Computed values

crystal	case	functional	remark	maximum energy climb along the path through desorption, from any state to a later one [eV]
Ru(10$\bar{1}$0) with its terrace covered by 1.1 F per nm²	etch step *Ru + *F → RuF(g) (the Ru is an adatom, and takes F from the terrace), 0.92 nm² surface cell	r2SCAN+rVV10	not checked against measurements; r2SCAN+rVV10's magnetism here may be an artefact; the open-shell product is less sure; the saddle may be that of another motion	5.94